Calculated properties

| Formula | Space group | System | experiment | Method | Computed band gap Eg [eV] |
|---|---|---|---|---|---|
| Mg5CdO6 | P-6m2, no. 187 | using the Mg5ZnO6 cell parameters | - | PBE0-1/3 | 4.84 |
| GeC | Ama2 | - | - | HSE | 0.00 |
| Ti8Mo2NiPt | I4/mmm | +0.75% biaxial strain in the (100) plane | - | HSE | 0.00 |
| AlBN2 | Pm, no. 6 | +1% axial strain in the [100] direction | - | HSE | 2.69 |
| CdZn2O3 | P31m | on the lattice of MgZn2O3 | - | CAM-B3LYP | 4.96 |
| rhombohedral aluminum carbide | R-3m, no. 166 | -4.5% [1-100] uniaxial strain, lateral dimensions fixed | unstrained Al4C3 (R-3m): band gap 3.0 eV (approximate value) | HSE | 1.72 |
| InGa5As6 | P3m1, no. 156 | using the InGa5P6 cell parameters | - | HSE | 1.25 |
| RbPbIrH6 | P3m1 | - | - | DD-r2SCANH | 3.52 |